DFT results

ωB97M-V without VV10//ωB97X-D3(BJ) run on gaseous Ru(CO)4(thf), name: tetracarbonyl(tetrahydrofuran)ruthenium (remark: not checked against measurements) finished: isotropic static electronic polarizability = 22.0 Å3
transition-state theory on ωB97M(2)//PBE0-D3(BJ) run on gas-phase reaction SiF3(NMe2) → SiHF3 + MeN=CH2 (remark: not checked against measurements) finished: log10 of the HPL rate constant k∞ in s⁻¹ at 200 °C = -23.7, log10 of the HPL rate constant k∞ in s⁻¹ at 300 °C = -17.2, log10 of the HPL rate constant k∞ in s⁻¹ at 400 °C = -12.7
transition-state theory on optB88-vdW//r2SCAN+rVV10 (no better than guessing on published processes) run on bare Ru(0001) versus amorphous SiO2 with 4.1 F per nm², initial uptake of tricarbonyl(trimethylenemethane)ruthenium after the inhibitor (dimethylamino)trimethylsilane (100 Pa; a layer with a one-molecule gap in each cell wherever it stays), precursor at 10 Pa (remark: r2SCAN+rVV10 missed its lab check on sticking probabilities; first steps on ideal surfaces, not a film's selectivity; one patch of a glass that a learned potential made; the slab has a lower form; this approach missed its lab check on selectivity; uptake on Ru(0001) may be too high; uptake on fluorinated SiO2 is rough) finished: log10 of the uptake rate on Ru(0001) over that on fluorinated SiO2 (150 °C) = 19.2, log10 of the uptake rate on Ru(0001) over that on fluorinated SiO2 (250 °C) = 16.2, log10 of the uptake rate on Ru(0001) over that on fluorinated SiO2 (350 °C) = 14.2
DFT-r2SCAN run on amorphous InZnO_x (In/Zn = 1/1), O atom (bonded to 2 In and 1 Zn; 2.57 Å from the defect) at an O vacancy (charge +2; the missing O was bonded to 2 In and 1 Zn; nearest metals In at 2.1 Å, Zn at 2.2 Å, In at 2.3 Å, Zn at 2.9 Å and In at 2.9 Å) (remark: not checked against measurements; a learned potential made the glass; without the cell's charged background, about 0.2 eV higher per unit of positive charge; with the core hole its sign may differ) finished: initial-state O 1s binding energy relative to the average for oxygen in the defect-free film = 0.10 eV, O 1s binding energy shift in the initial-state approximation, relative to the same atom without the defect = 0.49 eV
rev-vdW-DF2 run on the reaction CH2CHCC* → CHCHCC* + H* on Al/Co-terminated CoAl(110) finished: carbon-hydrogen distance in the activated complex (bond being broken) = 1.65 angstrom, imaginary frequency of the transition state (magnitude, rigid slab) = 672 cm⁻¹, q_ads(TS), net Bader charge = -1.58 e, ΔE_ZPE‡ for the forward reaction = -0.10 eV
scalar-relativistic PBE0 run on an isolated pair of neutral Pd and Ag atoms, lowest electronic state found, classical scattering by the repulsive part of the potential, by centre-of-mass energy (remark: not checked against measurements) finished: momentum-transfer cross section at 100 eV = 5.10 Å², momentum-transfer cross section at 300 eV = 3.27 Å², momentum-transfer cross section at 1000 eV = 1.85 Å², momentum-transfer cross section at 3000 eV = 1.03 Å²
B2GP-PLYP-D3(BJ)//ωB97X-D3(BJ) run on gaseous Zn(CH2Ph)Cl, name: (benzyl)chlorozinc finished: vertical ionization potential = 8.53 eV
RPBE on rescaled PBEsol geometries run on (210)-oriented WSi2 surface, C11b structure, unreconstructed, vicinal to (110) (remark: not checked against measurements) finished: work function Φ = 4.52 eV